First-principles data

Within PBEsol+DMFT at 600 K with a fixed double counting, paramagnetic, iron cobalt phosphide (FeCoP) (Pnma) (double counting: fixed, kelvin: 600) is found to have a paramagnetic DMFT band gap of 0.0 eV, a mass enhancement m*/m from DFT+DMFT of 2.8, a γ per formula unit (DMFT) of 45.3 mJ/(mol K²), a largest long-lived local moment along one axis in paramagnetic DMFT of 1.3 μB and a largest instantaneous local magnetic moment along one axis from DMFT of 2.08 μB.
Experiment gives Mn2O3 (ζ, perovskite, P-1) a band gap of 0.45 eV (direct). Within PBEsol+DMFT at 600 K, paramagnetic, manganese oxide (Mn₂O₃) (Fdd2) (double counting: following, kelvin: 600) is found to have a paramagnetic DMFT band gap of 2.0 eV, a largest long-lived local moment along one axis in paramagnetic DMFT of 3.9 μB and a largest instantaneous local magnetic moment along one axis from DMFT of 3.99 μB.
Within PBEsol+DMFT at 600 K, paramagnetic, magnesium manganese arsenide (MgMn₂As₂) (P3̄m1) (double counting: following, kelvin: 600) is found to have a paramagnetic DMFT band gap of 1.1 eV, a largest long-lived local moment along one axis in paramagnetic DMFT of 4.6 μB and a largest instantaneous local magnetic moment along one axis from DMFT of 4.63 μB.
Within PBEsol+DMFT at 600 K with a fixed double counting, paramagnetic, yttrium cobalt germanide (YCo₄Ge₂) (P4₂/mnm) (double counting: fixed, kelvin: 600) is found to have a paramagnetic DMFT band gap of 0.0 eV, a mass enhancement m*/m from DFT+DMFT of 1.7, a γ per formula unit (DMFT) of 32.0 mJ/(mol K²), a largest long-lived local moment along one axis in paramagnetic DMFT of 0.4 μB and a largest instantaneous local magnetic moment along one axis from DMFT of 1.51 μB.
Ti2O3F (Amm2) (double counting: fixed, kelvin: 600) was studied in PBEsol+DMFT at 600 K with a fixed double counting, paramagnetic, where its paramagnetic DMFT band gap equals 0.0 eV, its mass enhancement m*/m from DFT+DMFT equals 2.0, its γ per formula unit (DMFT) equals 16.8 mJ/(mol K²), its largest long-lived local moment along one axis in paramagnetic DMFT equals 0.6 μB and its largest instantaneous local magnetic moment along one axis from DMFT equals 1.30 μB.
CsTi4Sb12 (Im-3) (double counting: fixed, kelvin: 600) was studied in PBEsol+DMFT at 600 K with a fixed double counting, paramagnetic, where its paramagnetic DMFT band gap equals 0.0 eV, its mass enhancement m*/m from DFT+DMFT equals 1.8, its γ per formula unit (DMFT) equals 103.9 mJ/(mol K²), its largest long-lived local moment along one axis in paramagnetic DMFT equals 0.8 μB and its largest instantaneous local magnetic moment along one axis from DMFT equals 1.68 μB.
LiRuO2 (Pnnm) (double counting: following, kelvin: 600) was studied in PBEsol+DMFT at 600 K, paramagnetic, where its paramagnetic DMFT band gap equals 0.0 eV, its mass enhancement m*/m from DFT+DMFT equals 1.4, its γ per formula unit (DMFT) equals 8.2 mJ/(mol K²), its largest long-lived local moment along one axis in paramagnetic DMFT equals 0.3 μB and its largest instantaneous local magnetic moment along one axis from DMFT equals 1.38 μB.
Experiment gives KBiFe2O5 (phase not stated) a band gap of 1.6 eV. monoclinic brownmillerite KBiFe₂O₅ (double counting: following, kelvin: 600) was studied in PBEsol+DMFT at 600 K, paramagnetic, where its paramagnetic DMFT band gap equals 3.5 eV, its largest long-lived local moment along one axis in paramagnetic DMFT equals 4.7 μB and its largest instantaneous local magnetic moment along one axis from DMFT equals 4.68 μB.
Within PBEsol+DMFT at 600 K, paramagnetic, platinum rhodium oxide (PtRhO₄) (I4₁md) (double counting: following, kelvin: 600) is found to have a paramagnetic DMFT band gap of 0.0 eV, a mass enhancement m*/m from DFT+DMFT of 1.1, a γ per formula unit (DMFT) of 12.6 mJ/(mol K²), a largest long-lived local moment along one axis in paramagnetic DMFT of 0.2 μB and a largest instantaneous local magnetic moment along one axis from DMFT of 1.25 μB.
Within PBEsol+DMFT at 600 K, paramagnetic, Li3MnN2 (Ibam) (double counting: following, kelvin: 600) is found to have a paramagnetic DMFT band gap of 0.0 eV, a largest long-lived local moment along one axis in paramagnetic DMFT of 2.0 μB and a largest instantaneous local magnetic moment along one axis from DMFT of 2.67 μB.
Within PBEsol+DMFT at 600 K with a fixed double counting, paramagnetic, Mo2CoBe3 (P63/mmc) is found to have a paramagnetic DMFT band gap of 0.0 eV, a mass enhancement m*/m from DFT+DMFT of 1.2, a γ per formula unit (DMFT) of 12.4 mJ/(mol K²), a largest instantaneous local magnetic moment along one axis from DMFT of 1.74 μB and a largest long-lived local moment along one axis in paramagnetic DMFT of 0.2 μB.
barium iron ruthenium oxide (Ba₂FeRuO₆) (Fm3̄m) (u: 5.2, double counting: following, kelvin: 600) was studied in PBEsol+DMFT at 600 K with U = 5.2 eV, paramagnetic, where its paramagnetic DMFT band gap equals 0.8 eV, its largest long-lived local moment along one axis in paramagnetic DMFT equals 4.6 μB and its largest instantaneous local magnetic moment along one axis from DMFT equals 4.60 μB.